First-principles data

At the r2SCAN meta-GGA level, tetragonal MnCd$_3$Se$_4$ (I$\bar{4}$2m, #121) shows a max. atomic moment of 4.31 μB, a J$_s$ of 0.00 T and a magnetic energy difference ΔE = E$_{other}$ − E$_{FM}$ (lowest-energy other order) of -4 meV per magnetic atom.
At the DFT (PBE) level, GdPt9 (R-3m) shows a shear modulus of elasticity of 73 GPa and a modulus of elasticity of 196 GPa.